DFT results

[DFT (r2SCAN)] ZrO2 [P4/n]: density = 6.23 g/cm³, energy above competing phases = 48 meV/atom, cohesive energy = 7.48 eV/atom; vs measured: ZrO2 (phase not stated): density = 6 g/cm³ (commercial gauge block ceramic), cohesive energy = 7.573 eV per atom (heats of formation)
[DFT (r2SCAN)] orthorhombic zinc tellurite [Pbca, orthorhombic]: density = 5.56 g/cm³, energy above competing phases = 0 meV/atom, cohesive energy = 3.78 eV/atom; vs measured: density = 5.31 g/cm³ (experimental, not X-ray density)
[DFT (r2SCAN)] Sr2PbTiO6 [P21/c]: density = 6.59 g/cm³, energy above competing phases = 33 meV/atom, cohesive energy = 5.47 eV/atom
[DFT (r2SCAN)] rhombohedral CoFe₃MgSc [R3m, rhombohedral]: density = 5.75 g/cm³, cohesive energy = 4.15 eV/atom, states at Fermi level = 0.912 per eV per atom
[hybrid DFT (HSE06)] tetragonal lithium thulium oxide [I4₁/amd, tetragonal]: density = 7.16 g/cm³, energy above competing phases = 14 meV/atom
[r²SCAN+D4] tetragonal Si₂H₂S₃ [P4̄2₁c, tetragonal]: density = 1.97 g/cm³, energy above competing phases = -19 meV/atom
[DFT (r2SCAN)] tetragonal sodium trioxovanadate(V) [P4mm, tetragonal]: density = 3.49 g/cm³, energy above competing phases = 76 meV/atom, cohesive energy = 5.28 eV/atom; vs measured: NaVO3 (β, metamunirite, Pnma): density = 2.877 g/cm³ (synthetic, specific gravity)
[DFT-PBE] rhombohedral HfGdN₂ [R3̄m, rhombohedral]: density = 11.35 g/cm³, energy above competing phases = -79 meV/atom, cohesive energy = 6.85 eV/atom, states at Fermi level = 0.28 per eV per atom
[DFT (r2SCAN)] Cs3TlPb4 [Cmcm]: density = 5.87 g/cm³, energy above competing phases = 12 meV/atom, cohesive energy = 2.24 eV/atom
[r²SCAN+U+rVV10] monoclinic MoRuCl₆ [C2, monoclinic]: density = 3.63 g/cm³, energy above competing phases = 17 meV/atom
[r²SCAN+rVV10] rhombohedral BiCaCl₂ [R3̄m, rhombohedral]: density = 4.26 g/cm³, energy above competing phases = 64 meV/atom, cohesive energy = 3.89 eV/atom
[DFT-PBE] RbGd2CuO5 [P4/mbm]: density = 7.15 g/cm³, cohesive energy = 5.30 eV/atom
[optB86b-vdW] rhombohedral yttrium oxychloride: density = 4.06 g/cm³, energy above competing phases = -109 meV/atom
[DFT (r2SCAN)] monoclinic AlGa₂Li₃O₆ [C2/m, monoclinic]: density = 4.59 g/cm³, energy above competing phases = 33 meV/atom, cohesive energy = 5.02 eV/atom
[DFT-PBE] Hf3Ir2PdAl3 [P-62m]: density = 11.85 g/cm³, energy above competing phases = -64 meV/atom, cohesive energy = 6.20 eV/atom, states at Fermi level = 0.33 per eV per atom
[r²SCAN+U] tetragonal U₄Rb₃O₁₂ [P4mm, tetragonal]: density = 7.32 g/cm³, energy above competing phases = 28 meV/atom
[r²SCAN+U] CaMnCl4 [I41/a]: density = 2.69 g/cm³, energy above competing phases = 37 meV/atom
[DFT (r2SCAN)] K2BaI4 [Fd-3m]: density = 3.12 g/cm³, energy above competing phases = 107 meV/atom, cohesive energy = 3.02 eV/atom; vs measured: K2BaI4 (I-43d): density = 4.12 g/cm³ (Eu2+-doped)
[DFT-PBE] trigonal tellurium [P3₂21, trigonal]: density = 6.04 g/cm³, energy above competing phases = 0 meV/atom, cohesive energy = 2.42 eV/atom; vs measured: density = 6.24 g/cm³ (hexagonal (trigonal symmetry), 298 K), cohesive energy = 196.6 kJ/mol (standard enthalpy of atomization)
[DFT-PBE] orthorhombic PtNi [Pnma, orthorhombic]: density = 15.62 g/cm³, energy above competing phases = 58 meV/atom, cohesive energy = 5.18 eV/atom, states at Fermi level = 1.62 per eV per atom
[r²SCAN+rVV10] monoclinic CrCs₂I₄ [P2₁/c, monoclinic]: density = 4.27 g/cm³, energy above competing phases = 68 meV/atom, cohesive energy = 2.82 eV/atom
[r²SCAN+rVV10] monoclinic arsenic(III) oxide [Cc, monoclinic]: density = 4.14 g/cm³, energy above competing phases = 8 meV/atom, cohesive energy = 4.22 eV/atom; vs measured: As2O3 (phase not stated): density = 3.85 g/cm³; As2O3 (arsenolite, Fd-3m): cohesive energy = 4.1007 eV per atom (0 K)
[DFT (r2SCAN)] hexagonal Al₃Pt₂RuTh₃ [P6̄2m, hexagonal]: density = 11.12 g/cm³, cohesive energy = 6.13 eV/atom, states at Fermi level = 0.642 per eV per atom
[DFT (r2SCAN)] tetragonal Pt₃Co₄Nb [P4̄m2, tetragonal]: density = 14.11 g/cm³, cohesive energy = 5.56 eV/atom, states at Fermi level = 0.581 per eV per atom